(10$\bar{1}$4) Be$_2$La$_2$GeSi surface (P6$_3$mc, No. 186) / DFT-PBEsol / γ$_{surf}$ 1.24 J/m2
(102) MoWB surface (P4/mbm, No. 127) / DFT-r2SCAN / γ$_{surf}$ 3.35 J/m2
AgGaS2 (Fd-3m), (311) surface / DFT-r2SCAN / γ$_{surf}$ 0.20 J/m2
(110) Mn$_5$SiO$_{12}$ surface (Cmmm, No. 65) / r2SCAN+U / γ$_{surf}$ 1.48 J/m2
KNa2LiGe2Si2 (Pnma), (011) surface / DFT-r2SCAN / γ$_{surf}$ 0.39 J/m2
(001) Sc$_2$Be$_2$CO$_3$ surface (P2$_1$, No. 4) / DFT-r2SCAN (remark: may be polar) / γ$_{surf}$ 1.40 J/m2
Bi3Ni3O11 (Pn-3), (111) surface / DFT-r2SCAN / γ$_{surf}$ 0.97 J/m2
In7P5S3 (R3m), (11-20) surface / r2SCAN+rVV10 / γ$_{surf}$ 0.76 J/m2